DFT results

| crystal | space group | system | theory | remark | result |
|---|---|---|---|---|---|
| Hf2ZrS5Se | P3m1 | I substituting for Se, 1 in 4 | DFT (LDA) | doubtful | total spin magnetic moment of the cell 0.002 μB; largest single-site spin moment (m_max) 0.000 μB |
| ZrAs2 | Pnma, #62 | neutral Zr vacancy, supercell size: 24 atoms | DFT (r2SCAN) | - | average outward displacement of the defect's nearest neighbors -0.005 Å; maximum host-atom displacement 0.197 Å |